## trigonal Au-Mg compound Au3Mg2 (space group P-3m1)
EAM (force field) results
remark: doubtful: it relaxed to a cell whose proportions differ from the given one's by over 8%
V/N: 21.5 A^3/atom

## trigonal HfZr2CN2 (space group P3m1), N-site O (next to 3 Hf and 3 Zr), site fraction 1/8
DFT-r2SCAN results
DOS within ~0.4 eV of EF: 0.272 states/eV per atom

## monoclinic molybdenum phosphide MoP2 (100) (space group C2/m), 3.7 Å thick film
DFT-PBE results
mean nearest-neighbour distance: 2.439 angstrom
separation of the film's two opposite outermost atomic planes: 1.859 angstrom
minimum nearest-neighbour distance: 2.439 angstrom

## α′-Ag3In (111) (space group Pm-3m), 7.2 Å thick film
DFT-PBE results
calculated E_gap: 0.00 eV

## hcp Zn (space group P63/mmc), (10-10) surface, 9.0 Å film
DFT-PBEsol results
calculated E_gap: 0.00 eV
experiment: bulk Zn (P63/mmc): band gap 0 eV (a metal, no gap)

## tetragonal magnesium zinc oxide Mg4ZnO5 (110) (space group I4/m), 18.9 Å thick film
rigid-ion Morse (force field) results
surface energy σ: 1.64 J m-2

## monoclinic Al2B3N5 (space group C2), neutral N vacancy (site 1 of 3), cell size N_atoms = 30
PBE0@PBE results
calculated widest DOS gap near the Fermi level EF: 1.871 eV
calculated E_LUMO − E_HOMO: 1.715 eV
total spin moment ms of the cell: 1 μB
largest on-site spin moment: 0.072 μB

## rhombohedral gold indium antimonide Au2In3Sb (space group R3m), neutral Au vacancy (next to 7 In and 1 Sb), +2% biaxial epitaxial strain on (0001) (ordered-phase indexing), 24-atom simulation cell, elemental phases as reference
optB88-vdW results
remark: doubtful: it includes the strain energy of another functional's geometry
E_f: 0.38 eV

## orthorhombic Nb-W-Mo compound NbWMo2 (space group Cmm2), neutral W vacancy, cell size N_atoms = 36
DFT-PBE results
DOS within ~0.4 eV of EF: 0.655 states/eV per atom

## Fe2Pt3Ni (space group P2/m), (001) surface, 13.2 Å film
EAM (force field) results
surface energy σ: 2.42 J m-2

## monoclinic Si5GeN8 (space group Pm), neutral F interstitial, cell size N_atoms = 28
DFT-r2SCAN results
remark: doubtful: the moment doesn't fit the electron count, so bands are partly filled on this k-mesh
total spin moment ms of the cell: 0.802 μB
largest on-site spin moment: 0.339 μB

## half-Heusler MgCuSn
DFT-PBEsol results
DOS within ~0.2 eV of EF: 0.337 states/eV per atom
mean Fermi velocity ⟨vF⟩: 10.07 10⁵ m/s